Calculated properties

Crystal & Case & Theory & Remark & Reaction energy per 3 O replaced by 2 N in the bare film, consuming NH$_{3}$ and releasing H$_{2}$O (negative if favorable) [eV] & Ionisation energy minus that of the adsorbate-free film (taken from the bulk valence band edge, mean of both sides) [eV] \\
\hline
free-standing Hf$_{0.5}$Zr$_{0.5}$O$_{2}$ slab (parent phase: polar orthorhombic Pca21, orientation: (010), cation layers: 6) & c-polar, plane-by-plane Hf–Zr alternation, 1×(3O→2N) at each face per 27 Å² surface cell & r²SCAN+rVV10 & not checked against measurements; the bare film is only metastable & 5.133 & -0.99 \\